{"formula": "WC-type hafnium monosulfide (11-20) surface", "case": "10.1 Å thick layer", "xc": "DFT-r2SCAN", "mean distance to the nearest neighbour [Å]": 2.567, "distance between the film's outermost nuclei [Å]": 8.748, "shortest distance between two atoms [Å]": 2.532}
{"formula": "Al4BaPt4", "case": "(101) surface slab, ≈8-Å-thick layer with the outermost Al substituted by Ga, indices in the ordered crystal's lattice basis", "xc": "BEEF-vdW", "density of states within about 0.2 eV of the Fermi level [states/eV per atom]": 0.422}
{"formula": "Pd2Au3Sn2", "sg": "C2/m", "case": "(001) surface, 7.7 Å film", "xc": "DFT-r2SCAN", "calculated band gap [eV]": 0.00}
{"formula": "thallium cobalt trichloride", "sg": "P63/mmc, #194", "case": "neutral O interstitial, supercell size: 30 atoms, reference: pure elements", "xc": "DFT-r2SCAN", "remark": "doubtful: the cells may be in different spin or electronic states, so their differences needn't come from the stated change", "formation energy [eV]": 0.55}
{"formula": "CoMnRuV (110) surface", "sg": "F-43m, #216", "case": "6.2 Å thick layer", "xc": "DFT-PBEsol", "remark": "doubtful", "net magnetic moment [μB/atom]": 0.92}
{"formula": "ordered Sb2S1.5Se0.5Te", "sg": "R3m, #160", "xc": "r2SCAN+D3(BJ)", "bulk modulus [GPa]": 36}
{"formula": "ordered Ga2.5Al0.5N2As", "sg": "Cm, #8", "case": "P-on-N substitution (site 2 of 4), 1-in-12 replacement", "xc": "r2SCANh+SOC", "calculated gap between filled and empty levels [eV]": 0.000}
{"formula": "strontium titanate (010) surface", "sg": "P21/m, #11", "case": "7.7 Å thick layer", "xc": "SCAN", "remark": "doubtful: it includes the strain energy of another functional's geometry", "surface energy [J/m2]": 0.86}
{"formula": "Au6CaSi2", "sg": "P4/mmm, #123", "xc": "DFT-r2SCAN", "density of states within about 0.4 eV of the Fermi level [states/eV per atom]": 0.283}
{"formula": "Al2Ni3", "sg": "Fdd2, #43", "xc": "EAM (force field)", "lowest optical phonon at the zone centre (negative if imaginary) [cm⁻¹]": 71.21}
{"formula": "BaMgO2 (001) surface", "sg": "Pnma, #62", "case": "6.0 Å thick layer", "xc": "HSE06+BSE", "binding energy of the lowest direct exciton [eV]": 1.293, "energy of the lowest bright exciton [eV]": 2.902}
{"formula": "Zr4Ti3N7", "sg": "P-1", "case": "Mo substituting for Ti (site 2 of 2), 1 in 6", "xc": "DFT-r2SCAN", "substitution energy [eV]": 2.96}
{"formula": "YFBr2", "sg": "Immm", "case": "sheet, 4 layers", "xc": "HSE06+D3", "mean distance to the nearest neighbour [Å]": 2.481, "height between the outermost atoms [Å]": 24.04, "mean spacing of the layers [Å]": 6.733}
{"formula": "Ba2Cu3O5 (010) surface", "sg": "Immm, #71", "case": "7.9 Å thick layer", "xc": "DFT-r2SCAN", "density of states within about 0.2 eV of the Fermi level [states/eV per atom]": 0.451}
{"formula": "ordered MgTe0.25S0.75", "sg": "Cm, #8", "xc": "PET-OMAD-S (machine-learned potential)", "shear modulus (Hill average) [GPa]": 14.98, "Young's modulus (Hill average) [GPa]": 40.75, "highest zone-centre vibration of the computed cell [cm⁻¹]": 337.9, "energy of mixing from MgTe and MgS in the P63mc structure [meV/atom]": 41.42, "Poisson's ratio (Hill average)": 0.360, "longitudinal speed of sound in a polycrystal [km/s]": 5.059}
{"formula": "Ag2AuSe4V", "sg": "P-42m, #111", "xc": "DFT-HSE06", "formation energy [eV/atom]": -0.41}
{"formula": "CoTi", "sg": "Pm-3m, #221", "case": "Pb-on-Ti substitution, 1-in-16 replacement", "xc": "DFT-PBEsol", "lattice constant a [Å]": 2.957, "mean distance from the doped site to its 8 nearest neighbours [Å]": 2.679, "change in volume per atom [%]": 1.735}
{"formula": "Cd3S2Se", "sg": "P63mc, #186", "xc": "DFT-HSE06", "calculated widest gap near the Fermi level [eV]": 1.772, "calculated gap between filled and empty levels [eV]": 1.772}
{"formula": "AuBa2Sb (110) surface", "sg": "Fm-3m, #225", "case": "5.7 Å thick layer", "xc": "DFT-r2SCAN", "surface energy [J/m2]": 0.48}
{"formula": "BiP2Sb", "sg": "Pm, #6", "xc": "DFT-r2SCAN", "volume [Å³/atom]": 25.1}
{"formula": "MgO6Sc2Sn (10-10) surface", "sg": "P-3m1, #164", "case": "11.6 Å thick layer", "xc": "DFT-PBEsol", "ionization energy [eV]": 5.21}
{"formula": "CuNiRuTa", "sg": "Pmmm, #47", "xc": "HISS", "density of states within about 0.4 eV of the Fermi level [states/eV per atom]": 0.234}
{"formula": "Sr3PtSn3", "sg": "P-1", "case": "neutral Sr vacancy (15-fold site), 28-atom cell, from the pure elements", "xc": "DFT-HSE06", "remark": "doubtful: it includes the strain energy of another functional's geometry", "formation energy [eV]": 2.86}
{"formula": "Sr2NiPt5Ga8", "sg": "I4/mmm", "case": "close pair", "xc": "DFT-r2SCAN", "interaction energy of the pair (negative for attraction) [eV]": 0.214}